formula & symmetry & system & method & result \\
\hline
trigonal ordered Ba$_{0.5}$Sr$_{0.5}$Mg$_{2}$Bi$_{2}$ & P$\bar{3}$m1 & +1.2% uniaxial strain along [1-100] & GGA-PBE & a-axis lattice constant 4.926 Å; c 16.32 Å; calculated density 5.649 g cm⁻³; mean nearest-neighbour (NN) spacing 3.091 Å; d$_{min}$(Ba–first shell) 3.592 Å; longest Ba bond length in the first coordination shell 3.604 Å \\
Ba4AlFeNb2O12 & Amm2 & +1.5% uniaxial strain along [010] & HSE & theoretical band gap 1.91 eV \\